First-principles data

With RPBE//rev-vdW-DF2, we obtain for the NO adsorbate on Ru(0001) precovered with acetylacetonate (acac) at an areal density of 2.5 nm⁻² (1.59 nm² cell, acac: acetylacetonate) (remark: the same calculation in rev-vdW-DF2 missed its lab check on clean surfaces; the clean surface's cell may differ in width) a change in E_ads with respect to the pristine surface (positive = less strongly bound) of 0.28 eV.
Calculations on atomic H adsorbed on Mo(110) precovered with 1.7 PhMe per nm² (1.75 nm² cell) with optB88-vdW//rev-vdW-DF2 (remark: the same calculation in rev-vdW-DF2 missed its lab check on clean surfaces; the search may have missed a lower arrangement of the layer; the clean surface's cell may differ in width) yield a change in E_ads with respect to the pristine surface (positive = less strongly bound) of -0.01 eV.
Calculations on Rh(acac)(CO)2 adsorbed on Rh(211) precovered with 11.2 B per nm² (1.78 nm² cell, acac: acetylacetonate) with optB88-vdW//rev-vdW-DF2 (remark: the same calculation in rev-vdW-DF2 missed its lab check on clean surfaces; the surface itself rearranges; an adsorbed state may be short-lived; it binds differently on the clean surface) yield a change in E_ads with respect to the pristine surface (positive = less strongly bound) of 0.71 eV.
With optB88-vdW//rev-vdW-DF2, we obtain for Si3H8 adsorbed on Si-terminated NbSi2(10-12) precovered with 9.1 Cl per nm² (1.53 nm² cell) (remark: the same calculation in rev-vdW-DF2 missed its lab check on clean surfaces; the surface itself rearranges; an adsorbed state may be short-lived; it may split as it lands; the layer has a lower arrangement that the search missed; the search may have missed a lower arrangement of the layer; may include a further rebuilding of the surface; it binds differently on the clean surface) a change in E_ads with respect to the pristine surface (positive = less strongly bound) of 0.44 eV.
Calculations on HCOOH adsorbed on Ir(111) precovered with 1.9 (EtCp) per nm² (1.61 nm² cell) with rev-vdW-DF2 (remark: this method missed its lab check on clean surfaces; the clean surface's cell may differ in width; it binds differently on the clean surface) yield a change in E_ads with respect to the pristine surface (positive = less strongly bound) of 0.13 eV.